Calculated properties

formula  space group  system  functional  result
C15 HfFe2  Fd-3m  Mo substituting for Fe, 1 in 16  GGA-PBE  density of states within about 0.4 eV of the Fermi level 0.802 states/eV per atom; spin polarisation near the Fermi level -4.76 %; net spin moment of the cell 24.32 μB; largest spin moment on one atom 2.047 μB
Li₉Al₄ intermetallic  #2  -  GGA-PBEsol  density of states within about 0.4 eV of the Fermi level 0.262 states/eV per atom